Calculated properties

Substitutional magnesium adjacent to substitutional oxygen in C [Fd-3m] (most favourable atomic arrangement for each defect charge) was studied in DD-r2SCAN, where its relaxation volume for q = -2, E_F at the VBM equals 12.4 Å^3, its charge-state -2 relaxation volume, Fermi level pinned to the conduction band edge equals 10.7 Å^3, its min. slope of formation energy vs. (001) biaxial tensile strain across orientational variants of the defect, q = -2, E_F = VBM equals -781 meV/%, its max. slope of formation energy vs. (001) biaxial tensile strain across orientational variants of the defect, q = -2, E_F = VBM equals -384 meV/%, its strain sensitivity of the defect formation energy under [110] uniaxial tensile stress, signed minimum over orientations (q = -2, Fermi level at VBM) equals -472 meV/% and its max. dE_f/dε over orientations (uniaxial stress ∥ [110], tensile ε > 0, q = -2, E_F = E_VBM) equals -151 meV/%. Within DD-r2SCAN, a beryllium substitutional on silicon adjacent to a vanadium substitutional on silicon in 4H-CSi [P6_3mc] (most favourable atomic arrangement for each defect charge) (remark: not checked against measurements) is found to have a defect relaxation volume for q = 0 of 1.6 Å^3, a formation energy sensitivity to equibiaxial tensile strain in the (001) plane for the defect with charge 0, ∂E_form/∂ε of -72 meV/%, a strain derivative of the defect formation energy for uniaxial stress along [100] (tensile strain positive), charge state 0, minimum over defect orientations of -38 meV/% and a strain derivative of the defect formation energy for uniaxial stress along [100] (tensile strain positive), charge state 0, maximum over defect orientations of -19 meV/%. Within DFT-HSE06, a chlorine substitutional on oxygen adjacent to an oxygen vacancy defect in α-quartz GeO2 [P3_121] (ground-state configuration along the migration path) (remark: the pair may not be bound; a rival form or path lies close; depends on the cell's size; not checked against measurements) is found to have a relaxation volume for q = +3, E_F at the VBM of -8.9 Å^3 and a charge-state +3 relaxation volume, Fermi level pinned to the conduction band edge of 18.1 Å^3. Within DFT-PBEsol, the gold interstitial in zinc-blende InP (ground-state configuration along the migration path) (remark: a rival form or path lies close; the same calculation in r2SCAN missed its lab check) is found to have a relaxation volume for q = +1, E_F at the VBM of 18.8 Å^3 and a charge-state +1 relaxation volume, Fermi level pinned to the conduction band edge of 31.7 Å^3. Within DFT-HSE06, an arsenic substitutional on silicon adjacent to a carbon substitutional on oxygen in alpha-quartz O2Si [P3_221] (most favourable atomic arrangement for each defect charge) (remark: not checked against measurements) is found to have a defect relaxation volume for q = 0 of 24.4 Å^3. A calcium substitutional on gallium adjacent to the hydrogen interstitial in beta-Ga2O3 [C2/m] (most favourable atomic arrangement for each defect charge) was studied in DFT-HSE06 (remark: not checked against measurements), where its relaxation volume for q = +1, E_F at the VBM equals 14.1 Å^3 and its charge-state +1 relaxation volume, Fermi level pinned to the conduction band edge equals 21.6 Å^3. Within DFT-HSE06, the nickel interstitial in theta-Al2O3 (ground-state configuration along the migration path) (remark: a rival form or path lies close; not checked against measurements) is found to have a relaxation volume for q = +2, E_F at the VBM of 12.3 Å^3 and a charge-state +2 relaxation volume, Fermi level pinned to the conduction band edge of 26.8 Å^3. Within DFT-r2SCAN, a titanium substitutional on zinc in cubic SeZn (most favourable atomic arrangement for each defect charge) (remark: not checked against measurements) is found to have a relaxation volume for q = +2, E_F at the VBM of 14.5 Å^3, a charge-state +2 relaxation volume, Fermi level pinned to the conduction band edge of 35.5 Å^3, a gradient of formation energy against tensile biaxial strain, (001) plane, charge +2, p-type limit (E_F at VBM) of -49 meV/% and a first derivative of the defect formation energy with respect to tensile strain, [110] uniaxial stress, q = +2, Fermi level pinned at the top of the valence band of -25 meV/%. Within DFT-HSE06, substitutional sulfur adjacent to the hydrogen interstitial in c-Si (most favourable atomic arrangement for each defect charge) is found to have a defect relaxation volume for q = 0 of 4.0 Å^3, a formation energy sensitivity to equibiaxial tensile strain in the (001) plane for the defect with charge 0, ∂E_form/∂ε of -31 meV/%, a strain derivative of the defect formation energy for uniaxial stress along [110] (tensile strain positive), charge state 0, minimum over defect orientations of -21 meV/% and a strain derivative of the defect formation energy for uniaxial stress along [110] (tensile strain positive), charge state 0, maximum over defect orientations of -8 meV/%. Within DFT-HSE06, a scandium substitutional on aluminum adjacent to a titanium substitutional on aluminum in w-AlN (most favourable atomic arrangement for each defect charge) (remark: not checked against measurements) is found to have a relaxation volume for q = +1, E_F at the VBM of 9.6 Å^3, a charge-state +1 relaxation volume, Fermi level pinned to the conduction band edge of 16.6 Å^3, a gradient of formation energy against tensile biaxial strain, (001) plane, charge +1, p-type limit (E_F at VBM) of -164 meV/%, a strain sensitivity of the defect formation energy under [100] uniaxial tensile stress, signed minimum over orientations (q = +1, Fermi level at VBM) of -60 meV/% and a max. dE_f/dε over orientations (uniaxial stress ∥ [100], tensile ε > 0, q = +1, E_F = E_VBM) of -54 meV/%. A hafnium substitutional on aluminum adjacent to a nitrogen substitutional on oxygen in rhombohedral AlLaO3 (most favourable atomic arrangement for each defect charge) was studied in DD-r2SCAN (remark: rough, as the host's stress is far from linear; not checked against measurements), where its defect relaxation volume for q = 0 equals 18.2 Å^3, its formation energy sensitivity to equibiaxial tensile strain in the (001) plane for the defect with charge 0, ∂E_form/∂ε equals -391 meV/%, its strain derivative of the defect formation energy for uniaxial stress along [100] (tensile strain positive), charge state 0, minimum over defect orientations equals -126 meV/% and its strain derivative of the defect formation energy for uniaxial stress along [100] (tensile strain positive), charge state 0, maximum over defect orientations equals -25 meV/%. Within DD-r2SCAN, a nitrogen substitutional on oxygen adjacent to a sulfur substitutional on oxygen in zincite (OZn) (most favourable atomic arrangement for each defect charge) (remark: not checked against measurements) is found to have a relaxation volume for q = -1, E_F at the VBM of 12.7 Å^3, a charge-state -1 relaxation volume, Fermi level pinned to the conduction band edge of 10.2 Å^3, a gradient of formation energy against tensile biaxial strain, (001) plane, charge -1, p-type limit (E_F at VBM) of -113 meV/%, a strain sensitivity of the defect formation energy under [100] uniaxial tensile stress, signed minimum over orientations (q = -1, Fermi level at VBM) of -39 meV/% and a max. dE_f/dε over orientations (uniaxial stress ∥ [100], tensile ε > 0, q = -1, E_F = E_VBM) of -27 meV/%. A tin substitutional on hafnium adjacent to a tungsten substitutional on hafnium in monoclinic HfO2 (most favourable atomic arrangement for each defect charge) was studied in DD-r2SCAN (remark: not checked against measurements), where its relaxation volume for q = +1, E_F at the VBM equals -4.4 Å^3 and its charge-state +1 relaxation volume, Fermi level pinned to the conduction band edge equals -3.1 Å^3. An iron substitutional on gallium adjacent to a lithium substitutional on gallium in wurtzite GaN (most favourable atomic arrangement for each defect charge) was studied in DD-r2SCAN (remark: not checked against measurements), where its relaxation volume for q = -2, E_F at the VBM equals 2.8 Å^3, its charge-state -2 relaxation volume, Fermi level pinned to the conduction band edge equals -9.2 Å^3, its gradient of formation energy against tensile biaxial strain, (001) plane, charge -2, p-type limit (E_F at VBM) equals -23 meV/%, its strain sensitivity of the defect formation energy under [100] uniaxial tensile stress, signed minimum over orientations (q = -2, Fermi level at VBM) equals -11 meV/% and its max. dE_f/dε over orientations (uniaxial stress ∥ [100], tensile ε > 0, q = -2, E_F = E_VBM) equals -6 meV/%. Re on Ta's site next to a vacancy of Ta in Ta [Im-3m] (in the lowest form on its migration path) was studied in DFT-PBEsol (remark: this method missed its lab check), where its defect relaxation volume equals -11.7 Å^3. Within DFT-r2SCAN, a fluorine substitutional on oxygen adjacent to a hafnium substitutional on lanthanum in A-type La2O3 (most favourable atomic arrangement for each defect charge) (remark: not checked against measurements) is found to have a relaxation volume for q = -1, E_F at the VBM of 0.2 Å^3 and a charge-state -1 relaxation volume, Fermi level pinned to the conduction band edge of -0.1 Å^3. Within DFT-r2SCAN, helium diffusing interstitially in CTa [Fm-3m] (at the highest-energy saddle point for 3D diffusion, He coordinated by 2 C and 2 Ta) (remark: rough, from a coarse k-mesh) is found to have a defect relaxation volume of 7.5 Å^3. Within DFT-r2SCAN, a gallium substitutional on hafnium adjacent to a tantalum substitutional on hafnium in HfO4Zr [Pc] (atomically ordered alloy, global-minimum geometry for each charge state q) (remark: not checked against measurements) is found to have a defect relaxation volume for q = 0 of -4.0 Å^3, a formation energy sensitivity to equibiaxial tensile strain in the (001) plane for the defect with charge 0, ∂E_form/∂ε of 54 meV/% and a dE_f/dε (uniaxial stress ∥ [100], tensile ε > 0, q = 0) of -17 meV/%. Within DFT-r2SCAN, a niobium substitutional on zirconium adjacent to a silicon substitutional on zirconium in monoclinic O2Zr [P2_1/c] (most favourable atomic arrangement for each defect charge) (remark: not checked against measurements) is found to have a relaxation volume for q = +1, E_F at the VBM of -5.0 Å^3, a charge-state +1 relaxation volume, Fermi level pinned to the conduction band edge of -4.9 Å^3, a gradient of formation energy against tensile biaxial strain, (001) plane, charge +1, p-type limit (E_F at VBM) of 161 meV/% and a first derivative of the defect formation energy with respect to tensile strain, [100] uniaxial stress, q = +1, Fermi level pinned at the top of the valence band of 22 meV/%. Substitutional chromium in bcc Fe was studied in RPBE (remark: this method missed its lab check), where its defect relaxation volume equals 3.3 Å^3, its formation energy sensitivity to equibiaxial tensile strain in the (110) plane, ∂E_form/∂ε equals -41 meV/% and its dE_f/dε (uniaxial stress ∥ [100], tensile ε > 0) equals -11 meV/%. A gold substitutional on gallium in 3C-GaP (most favourable atomic arrangement for each defect charge) was studied in DD-r2SCAN (remark: not checked against measurements), where its relaxation volume for q = -2, E_F at the VBM equals 3.4 Å^3, its charge-state -2 relaxation volume, Fermi level pinned to the conduction band edge equals 9.1 Å^3, its gradient of formation energy against tensile biaxial strain, (001) plane, charge -2, p-type limit (E_F at VBM) equals -22 meV/% and its first derivative of the defect formation energy with respect to tensile strain, [110] uniaxial stress, q = -2, Fermi level pinned at the top of the valence band equals -11 meV/%. A lanthanum substitutional on hafnium adjacent to a nitrogen substitutional on oxygen in zircon-type HfO4Si (most favourable atomic arrangement for each defect charge) was studied in DFT-r2SCAN (remark: the pair may not be bound; not checked against measurements), where its relaxation volume for q = -2, E_F at the VBM equals 22.0 Å^3, its charge-state -2 relaxation volume, Fermi level pinned to the conduction band edge equals 14.0 Å^3, its gradient of formation energy against tensile biaxial strain, (001) plane, charge -2, p-type limit (E_F at VBM) equals -401 meV/%, its strain sensitivity of the defect formation energy under [100] uniaxial tensile stress, signed minimum over orientations (q = -2, Fermi level at VBM) equals -196 meV/% and its max. dE_f/dε over orientations (uniaxial stress ∥ [100], tensile ε > 0, q = -2, E_F = E_VBM) equals -185 meV/%. A calcium substitutional on yttrium adjacent to a zirconium substitutional on yttrium in cubic O3Y2 [Ia-3] (most favourable atomic arrangement for each defect charge) was studied in DD-r2SCAN (remark: not checked against measurements), where its defect relaxation volume for q = 0 equals -5.3 Å^3, its (dE_f/dε_∥)_min over orientations, (001) biaxial strain, tension positive, q = 0 equals 46 meV/%, its maximum dE_f/dε over defect orientations for biaxial tensile strain in the (001) plane, charge state 0 equals 60 meV/%, its strain derivative of the defect formation energy for uniaxial stress along [110] (tensile strain positive), charge state 0, minimum over defect orientations equals 3 meV/% and its strain derivative of the defect formation energy for uniaxial stress along [110] (tensile strain positive), charge state 0, maximum over defect orientations equals 38 meV/%. A titanium substitutional on magnesium adjacent to the hydrogen interstitial in rock-salt MgO (most favourable atomic arrangement for each defect charge) was studied in DFT-r2SCAN (remark: not checked against measurements), where its defect relaxation volume for q = 0 equals 8.0 Å^3.